SrPdO$_3$ in C222$_1$, No. 20, (010) facet, terminated by a half layer of Sr$_2$O$_2$, with 2 O beneath, from the bulk band edges
functional: HSE06 hybrid DFT
ionisation energy: 5.8 eV

AgCd2GaTe4 in I-42m, (110) surface, ending in AgGaTe2 over Te, from the bulk band edges
functional: r2SCAN+rVV10
ionisation energy: 5.3 eV

IrSb$_2$ in P2$_1$/c, No. 14, (010) facet, Sb-terminated, with Ir beneath, from the bulk band edges
functional: HSE06 hybrid DFT
ionisation energy: 5.2 eV

ZnAs in Pbca, (001) surface, ending in Zn over As, from the bulk band edges
functional: HSE06 hybrid DFT
ionisation energy: 4.8 eV

ZnSnAsP in I212121, (011) surface, ending in half a plane of As over Zn, from the bulk band edges
functional: HSE06 hybrid DFT
ionisation energy: 4.8 eV

Ga$_2$AlAsTe$_3$ in Cm, No. 8, (010) facet, Ga$_2$AlAsTe$_3$-terminated, with Ga$_2$AlAsTe$_3$ beneath, from the bulk band edges
functional: HSE06 hybrid DFT
ionisation energy: 4.9 eV

BaCo(SeO3)2 in Pnma, (101) surface, ending in Co over O, 2 O and Se, from the bulk band edges
functional: r2SCAN+U
ionisation energy: 6.3 eV

α-copper(II) niobate, (011) facet, O-terminated, with O and O beneath, from the bulk band edges
functional: r2SCAN meta-GGA
ionisation energy: 6.5 eV

grossite (monocalcium dialuminate), (110) facet, terminated by a half layer of O, with Al and CaO$_2$ beneath, from the bulk band edges
functional: HSE06 hybrid DFT
ionisation energy: 7.5 eV

BiPS$_4$ (bismuth tetrathiophosphate) in Ibca, No. 73, (112) facet, S-terminated, with S, a half layer of S and 2 S beneath, from the bulk band edges
functional: r2SCAN+rVV10
ionisation energy: 6.5 eV

Ba$_2$ZnAs$_2$ in Ibam, No. 72, (011) facet, As-terminated, with Ba beneath, from the bulk band edges
functional: r2SCAN+rVV10
ionisation energy: 3.6 eV

Ba$_3$P$_2$O in Pbam, No. 55, (110) facet, terminated by 2 Ba, with P beneath, from the bulk band edges
functional: r2SCAN+rVV10
ionisation energy: 1.9 eV

Bi$_2$PdO$_4$ in P4/ncc, No. 130, (111) facet, terminated by a half layer of Bi, with O, O, BiPdO, O, a half layer of Bi and O beneath, from the bulk band edges
functional: HSE06 hybrid DFT
ionisation energy: 4.4 eV

Mg$_6$SeS$_5$ in C2/m, No. 12, (111) facet, Mg$_2$S$_2$-terminated, with Mg$_2$SeS beneath, from the bulk band edges
functional: r2SCAN meta-GGA
ionisation energy: 5.6 eV

K$_6$Pb$_2$O$_5$ in P-1, No. 2, (203) facet, PbO-terminated, with K$_{12}$Pb$_2$O$_8$ beneath, from the bulk band edges
functional: r2SCAN meta-GGA
ionisation energy: 3.3 eV

MgS2O7 in P-1, (01-1) surface, ending in O over S and O, from the bulk band edges
functional: HSE06 hybrid DFT
ionisation energy: 10.6 eV